Simulation summary

When an O vacancy (charge +2; 0.4 Å into the amorphous Al2O3 from the interface; nearest its centre are O at 1.8 Å, Zn at 1.9 Å and Al at 2.4 Å) in a stack of a-Al2O3/a-In3GaZn2O8 stack is calculated with PBEsol on HSE06 geometries (remark: atoms' shifts narrowly missed their lab check; one small model of the interface; includes a wider rearrangement of the stack), the initial-state O 1s XPS shift produced by the defect at a single atomic site 1.8 Å from its center is 0.21 eV, the initial-state Zn 2p XPS shift produced by the defect at a single atomic site 1.9 Å from its center is 0.42 eV, the initial-state Al 2p XPS shift produced by the defect at a single atomic site 2.4 Å from its center is 0.47 eV, the initial-state O 1s XPS shift produced by the defect at a single atomic site 2.5 Å from its center is 0.52 eV, the initial-state Zn 2p XPS shift produced by the defect at a single atomic site 2.6 Å from its center is 0.18 eV and the initial-state O 1s BE shift due to the defect for the atom with the lower of 2 distinct values 2.7 Å from its center is 0.28 eV. We ran PBEsol on HSE06 geometries on an O vacancy with 2 N in place of 2 O beside it (charge +6; 1.3 Å into the amorphous InGaZn4O7 from the interface; nearest its centre are N at 1.5 Å, N at 1.9 Å and O at 1.9 Å) in a stack of a-HfO2/a-InGaZn4O7 stack (remark: atoms' shifts narrowly missed their lab check; one small model of the interface; includes a wider rearrangement of the stack; an unsure alignment; atoms move off their sites; the defect has rebonded away from its first site) and found that its initial-state O 1s XPS shift produced by the defect at a single atomic site 1.9 Å from its center is 3.87 eV, its initial-state Ga 2p XPS shift produced by the defect at a single atomic site 2.0 Å from its center is 1.25 eV, its initial-state O 1s XPS shift produced by the defect at a single atomic site 2.1 Å from its center is 3.07 eV, its initial-state Zn 2p XPS shift produced by the defect at a single atomic site 2.5 Å from its center is 0.74 eV, its initial-state O 1s XPS shift produced by the defect at a single atomic site 2.6 Å from its center is 0.27 eV and its initial-state Zn 2p XPS shift produced by the defect at a single atomic site 2.8 Å from its center is 0.59 eV. When an O vacancy with added 2 F (charge 0; 0.5 Å into the amorphous HfO2 from the interface; nearest its centre are Hf at 1.3 Å, O at 1.4 Å and F at 1.8 Å) in a stack of a-HfO2/a-SiO2 stack is calculated with PBEsol on HSE06 geometries (remark: atoms' shifts narrowly missed their lab check; one small model of the interface; includes a wider rearrangement of the stack), the initial-state O 1s XPS shift produced by the defect at a single atomic site 5.8 Å from its center is 0.23 eV. We ran PBEsol on HSE06 geometries on interstitial H (charge +1; 1.0 Å into the amorphous SiO2 from the Si/SiO2 interface at the channel's upper face; nearest its centre are H at 0.0 Å, O at 1.0 Å and O at 1.7 Å) in a stack of Si(001)/SiO2/ZrO2 stack (remark: atoms' shifts narrowly missed their lab check; one small model of the interface) and found that its initial-state O 1s XPS shift produced by the defect at a single atomic site 1.0 Å from its center is 2.30 eV, its initial-state O 1s XPS shift produced by the defect at a single atomic site 1.7 Å from its center is 0.98 eV, its initial-state Si 2p BE shift due to the defect for the atom with the lower of 2 distinct values 2.3 Å from its center is 0.38 eV, its initial-state ΔBE(Si 2p) due to the defect (single atom, higher ΔBE of 2 site types 2.3 Å from defect center) is 0.85 eV, its initial-state O 1s XPS shift produced by the defect at a single atomic site 2.4 Å from its center is 0.66 eV and its initial-state Si 2p XPS shift produced by the defect at a single atomic site 2.4 Å from its center is 0.81 eV. We ran PBEsol on HSE06 geometries on an O vacancy (charge 0; 2.5 Å into the amorphous SiO2 from the Si/SiO2 interface at the channel's lower face; nearest its centre are O at 2.0 Å, O at 2.4 Å and Si at 2.6 Å) in a stack of Si(001)/SiO2/HfO2 stack (remark: atoms' shifts narrowly missed their lab check; one small model of the interface; atoms move off their sites) and found that its initial-state O 1s XPS shift produced by the defect at a single atomic site 2.0 Å from its center is 0.09 eV, its initial-state O 1s XPS shift produced by the defect at a single atomic site 2.4 Å from its center is 0.04 eV, its initial-state Si 2p XPS shift produced by the defect at a single atomic site 2.6 Å from its center is -0.43 eV, its initial-state O 1s BE shift due to the defect for the atom with the lower of 2 distinct values 2.7 Å from its center is -0.06 eV, its initial-state ΔBE(O 1s) due to the defect (single atom, higher ΔBE of 2 site types 2.7 Å from defect center) is 0.07 eV and its initial-state O 1s XPS shift produced by the defect at a single atomic site 2.8 Å from its center is -0.16 eV. When interstitial H (charge -1; 2.9 Å into the amorphous Al2O3 from the interface at the Si face (0001) of 4H-SiC; nearest its centre are H at 0.0 Å, Al at 1.5 Å and Al at 1.9 Å) in a stack of Al2O3/4H-SiC(0001) interface is calculated with PBEsol on HSE06 geometries (remark: atoms' shifts narrowly missed their lab check; one small model of the interface; includes a wider rearrangement of the stack), the initial-state O 1s XPS shift produced by the defect at a single atomic site 2.7 Å from its center is -0.44 eV, the initial-state Al 2p XPS shift produced by the defect at a single atomic site 2.9 Å from its center is -1.45 eV, the initial-state O 1s XPS shift produced by the defect at a single atomic site 3.1 Å from its center is -0.03 eV, the initial-state ΔBE(Al 2p) due to the defect (avg. of 2 atoms, 3.1 Å from defect center) is -0.29 eV, the initial-state O 1s XPS shift produced by the defect at a single atomic site 3.3 Å from its center is -1.20 eV and the initial-state O 1s XPS shift produced by the defect at a single atomic site 3.5 Å from its center is -0.97 eV. We ran PBEsol on HSE06 geometries on a Ga dangling bond (backed by two As and one O) with Mg in place of the Ga (charge 0; at the interface; nearest its centre are Mg at 0.0 Å, O at 2.0 Å and O at 2.0 Å) in a stack of overlayer of Al2O3 on (001)-oriented GaAs terminated by gallium atoms (remark: atoms' shifts narrowly missed their lab check; one small model of the interface; includes a wider rearrangement of the stack; atoms move off their sites; the defect has rebonded away from its first site) and found that its initial-state O 1s XPS shift produced by the defect at a single atomic site 3.8 Å from its center is 0.46 eV, its initial-state O 1s BE shift due to the defect for the atom with the lower of 2 distinct values 3.9 Å from its center is 0.17 eV, its initial-state ΔBE(O 1s) due to the defect (single atom, higher ΔBE of 2 site types 3.9 Å from defect center) is 0.50 eV and its initial-state O 1s XPS shift produced by the defect at a single atomic site 4.0 Å from its center is 0.60 eV. We ran PBEsol on HSE06 geometries on an O vacancy (charge 0; 4.2 Å into the amorphous Al2O3 from the interface; nearest its centre are Al at 1.5 Å, Al at 1.7 Å and Al at 1.9 Å) in a stack of a-HfO2/a-Al2O3 stack (remark: atoms' shifts narrowly missed their lab check; one small model of the interface) and found that its initial-state O 1s XPS shift produced by the defect at a single atomic site 2.7 Å from its center is -0.12 eV, its initial-state O 1s BE shift due to the defect for the atom with the lower of 2 distinct values 2.8 Å from its center is -0.20 eV, its initial-state ΔBE(O 1s) due to the defect (single atom, higher ΔBE of 2 site types 2.8 Å from defect center) is 0.19 eV, its initial-state O 1s XPS shift produced by the defect at a single atomic site 2.9 Å from its center is -0.14 eV, its initial-state O 1s BE shift due to the defect for the atom with the lower of 2 distinct values 3.1 Å from its center is -0.14 eV and its initial-state ΔBE(O 1s) due to the defect (single atom, higher ΔBE of 2 site types 3.1 Å from defect center) is 0.04 eV.